Computed values

Calculations on La₉Ga₄ (space group I4/m) with DFT-r2SCAN yield a minimum lanthanum–gallium bond distance d_min of 3.09 Å.

Calculations on Ti2CTe (space group P63/mmc) with DFT-r2SCAN yield a minimum titanium–carbon bond distance d_min of 2.20 Å and a minimum titanium–tellurium bond distance d_min of 2.82 Å.

With DFT-r2SCAN, we obtain for Y6InP2Se3 (space group C2/m) a minimum yttrium–phosphorus bond distance d_min of 2.78 Å, a minimum yttrium–selenium bond distance d_min of 2.86 Å and a minimum yttrium–indium bond distance d_min of 2.96 Å.

With r2SCAN+U, we obtain for Cs₂BaCu₂F₇ (space group I4/mmm) a minimum copper–fluorine bond distance d_min of 1.99 Å, a minimum barium–fluorine bond distance d_min of 2.78 Å and a minimum cesium–fluorine bond distance d_min of 3.04 Å.